Simulation summary

At the HSE06-D3(BJ)//r2SCAN+rVV10 level, tricarbonyl(trimethylenemethane)ruthenium adsorbed on a full inhibitor layer of aniline (bound by aniline → C6H6N* + H*; 1.4 per nm²), less one molecule per cell, on dried a-SiO2 with strained, exposed Si sites and 1.4 free OH/nm² (1.45 nm² supercell) (remark: not checked against measurements; one patch of a glass that a learned potential made; the slab has a lower form) shows a molecular adsorption energy (negative if bound) of -0.73 eV.
According to DFT (PBEsol), In-substituted wurtzite AlN (8.33% cation-site substitution) (0 GPa, Al44In4N48 quasirandom supercell, single configuration) has a static permittivity perpendicular to c (at fixed strain) of 8.59 and a static permittivity along c (at fixed strain) of 10.12.
At the RPBE level, O impurity at the hcp-Ru Σ13(31-40)[0001] STGB (Γ = 1/0.83 atoms/nm²) (remark: only its sign in r2SCAN was checked against measurements; the host has moments that may be an artifact) shows a Rice-Wang change in the work of separation per solute atom (negative if embrittling) (solute left where the cleavage finds it) of -2.39 eV.
According to r2SCAN+rVV10, a surface Ga atom (bonded to 4 O, and to N of the adsorbate; 2.0 Å below the adsorbate-free surface's top heavy atom) beside intact adsorbed Sn(NMe2)4 on bare amorphous InGaZnO4 (coverage 0.86 per nm²) (remark: one small patch, and a learned potential made the glass) has a shortest bond length Ga-O of 1.84 Å, a longest bond length Ga-O of 2.02 Å and a bond length Ga-N (to the adsorbate) of 2.05 Å.
According to r2SCAN+rVV10, Se on Mo's site in free-standing monolayer 2H-MoSe2 (remark: an unsure charge correction; such values missed their lab check) has a transition level above valence band (-1/-2) of 2.18 eV, a transition level below conduction band (-1/-2) of -0.61 eV and a transition level relative to the vacuum level (-1/-2) of -3.40 eV.
At the RPBE on rescaled PBEsol geometries level, the step along [001] on the (110) surface of RuAl (space group Pm-3m) (unreconstructed, one layer high, from the vicinal (430) surface with terraces 14.7 Å wide, lowest-energy edge termination in PBEsol at midway chemical potentials, whose least coordinated atom is Al with 8 neighbours, with 0.5 more Al atoms per period than the crystal and its terraces would have) (remark: the same calculation in r2SCAN+rVV10 missed its lab check; the unreconstructed terrace may be unstable against steps) shows a step formation energy per period (chemical potentials midway between the pure elements' limits) of -261 meV, a step formation energy per length (chemical potentials midway between the pure elements' limits) of -86.3 meV/Å, a step formation energy per period (Ru-rich, at pure Ru's chemical potential) of 54 meV and a step formation energy per period (Al-rich, at pure Al's chemical potential) of -575 meV.
At the optB88-vdW//rev-vdW-DF2 level, the reaction Ru(Me-amd)2(CO)2* → Ru(Me-amd)2(CO)* + CO* on Ru/Si-terminated CsCl-type RuSi(110) (Me-amd: N,N'-dimethylacetamidinate) (remark: the same calculation in rev-vdW-DF2 missed its lab check; no saddle, as the path falls straight to the products; the top lies below the separated reactants or products) shows an energy of the proposed path's top above the adsorbed reactant of -0.03 eV and an energy of the proposed path's top relative to the gas-phase reactant of -1.13 eV.
According to DD-PBE0, the Cl_O defect in a-In-Ga-Zn-O with a cation ratio of In:Ga:Zn = 1:4:1 (O site, first coordination shell in the undefected structure: 2 Ga (1.83, 1.87 Å) + 1 In (2.25 Å)) (remark: a learned potential made the glass; not checked against measurements; one site in one model) has a reaction energy of filling the O vacancy (negative if favourable) (from ½Cl2, charge 0 when empty and +1 when filled, Fermi level at the conduction band minimum) of -1.56 eV and a reaction energy of filling the O vacancy (negative if favourable) (from ½Cl2, charge +2 when empty and +1 when filled, Fermi level at the conduction band minimum) of -3.36 eV.
According to RPBE-D3//r2SCAN+rVV10, a substrate-free MoS2 monolayer with sulfur vacancies on 1/16 of its top-face S sites and adsorbed ClF3 (molecular adsorption, coverage 0.72 nm⁻²) (remark: not checked against measurements; at best metastable, as a reacted form is lower in r2SCAN+rVV10) has an adsorption energy (negative if bound) of -0.34 eV.
According to r2SCAN+rVV10, the reaction Mg(PEt3)* + 2 Cl* → Mg vacancy + MgCl2(PEt3)(g) at a top Mg atom (originally bonded to 5 Cl) on MgCl2 (10-14) (1.56 nm² surface cell) (remark: not checked against measurements) has a desorption energy of the etch product of 3.38 eV.
At the hybrid DFT (HSE06) level, an O vacancy (charge +1; the missing O was bonded to 1 In and 4 Zn; nearest metals Zn at 2.0 Å, Zn at 2.0 Å, Zn at 2.0 Å, In at 2.5 Å and Zn at 2.7 Å) in amorphous In-Zn oxide (In:Zn = 1:5) (remark: not checked against measurements; a learned potential made the glass; it may ionize in a larger cell) shows an energy relative to the mean of the two neighbouring charge states (positive if this form is never stable) of 1.40 eV.
According to ωB97M(2)//PBE0-D3(BJ), the gas-phase reaction Zn(NEt2)2 → ZnH(NEt2) + EtN=CHMe (remark: not checked against measurements) has an activation enthalpy at 298 K (one step) of 179.3 kJ/mol.